* 4H-carborundum, O_i-P_Si associate, 4H polytype, charge state -1, point group Cs: RPBE at r2SCAN's lattice bond length P-O (at the defect) 1.792 Å